First-principles data

When InGaAsP (Pmc2<sub>1</sub>, #26) is calculated with PET-OMat-S (machine-learned potential), the average volume per atom is 25 Å^3/atom.

We ran r²SCAN on silver aluminum telluride (AgAlTe<sub>2</sub>) (I-42d, #122) and found that its VRH shear modulus G is 17.79 GPa, its VRH-averaged elastic modulus E is 47.44 GPa, its single-crystal elastic constant C11 is 63.63 GPa, its single-crystal elastic constant C12 is 38.57 GPa, its single-crystal elastic constant C13 is 40.52 GPa and its single-crystal elastic constant C33 is 60.10 GPa.

We ran r²SCAN on a (010)-oriented slab of sodium superoxide (NaO<sub>2</sub>) (thickness ≈ 8 Å, S substituted for the outermost O) (remark: doubtful) and found that its average DOS within approximately ±0.2 eV of the Fermi level is 0.547 states/eV per atom.

We ran GGA-PBE on the (100) surface of TaW (P2/m) (6.6 Å film) and found that its γ<sub>surf</sub> is 3.3 J m⁻².

When ScTaN<sub>2</sub>O (Cmmm, #65) is calculated with HSEsol, the calculated bandgap energy is 2.5 eV.

When a (110)-oriented slab of indium arsenide (InAs) (thickness: approx. 9 Å) is calculated with GGA-PBE, the electron affinity is 4.0 eV.

We ran MEAM (force field) on a (100)-oriented FeCoNi surface (I4mm, #107) (5.0 Å thick film) and found that its γ<sub>surf</sub> is 2.1 J m⁻².

When the (010) surface of CoAg2Cu (C2/m) (4.0 Å film) is calculated with GGA-PBEsol, the average DOS within approximately ±0.2 eV of the Fermi level is 0.881 states/eV per atom, the spin polarization ratio near the Fermi energy is -58.54 % and the maximum local spin moment is 1.740 μB.

We ran PET-OMat-S (machine-learned potential) on Cd<sub>12</sub>S<sub>9</sub>Te<sub>2</sub>Se (P31m, #157) and found that its average volume per atom is 28 Å^3/atom.

When a 2D sheet of Mo<sub>2</sub>SSe<sub>3</sub> (Cm, #8) (layer number N = 1) is calculated with HSE06@PBE, the calculated direct gap E<sub>g</sub>,dir is 2.073 eV.

We ran SCAN on Co3NiPtCu3Al8 (Pmm2) and found that its average DOS within approximately ±0.4 eV of the Fermi level is 0.303 states/eV per atom, its spin polarization ratio near the Fermi energy is -1.25 % and its maximum local spin moment is 0.841 μB.

When a 2D sheet of epsilon-molybdenum trioxide (2-layer slab) is calculated with DFT-LDA, the electron affinity is 7.1 eV. Experiment gives MoO3 (Pnma) an electron affinity of 6.4 eV.

When the (010) surface of β-Ag2Te (P21/c) (6.6 Å film) is calculated with revPBE, the calculated direct gap E<sub>g</sub>,dir is 0.579 eV.

When a (100)-oriented HfTiGe<sub>2</sub>Si<sub>2</sub> surface (C2, #5) (6.6 Å thick film) is calculated with GGA-PBE, the γ<sub>surf</sub> is 1.5 J m⁻².

We ran r²SCAN on a 2D sheet of antimony telluride (Sb<sub>2</sub>Te<sub>3</sub>) (R-3m, #166) (layer number N = 1) and found that its E<sub>vac</sub> − E<sub>VBM</sub> is 5.0 eV.

When a (100)-oriented HfTiN surface (Cmmm, #65) (10.4 Å thick film) is calculated with RPBE (remark: doubtful: it includes the strain energy of another functional's geometry), the γ<sub>surf</sub> is 1.9 J m⁻².